{"formula": "F-decorated O vacancy near the interface of amorphous Al2O3 on amorphous SiO2", "case": "a-Al2O3 side of interface 1, d = 5.2 Å", "xc": "DFT-r2SCAN", "remark": "one site in one model; not checked against measurements", "E_b (positive if bound) vs. interstitial F 5.1 Å into amorphous Al2O3, E_F at the conduction band minimum of amorphous Al2O3 [eV]": -0.39}